compound & symmetry & method & B$_{0}$ [GPa] \\
\hline
Mg5Ga & Cmmm & r2SCAN meta-GGA & 44 \\
Ir$_{2}$NiMn & P4/mmm & r2SCAN meta-GGA & 264 \\